Computed values

1. WP (100) [I4_1md], 8.0 Å film: PBEsol average distance from each atom to its closest neighbor 2.389 Å, film thickness t from the outermost nuclear positions 6.704 Å, shortest interatomic contact 2.234 Å